DFT results

| formula | space group | case | functional | WF [eV] |
|---|---|---|---|---|
| La$_{6}$NO$_{5}$ | C2/m, monoclinic | (010) face, thickness t = 5.4 Å | r2SCAN+rVV10 | 2.7 |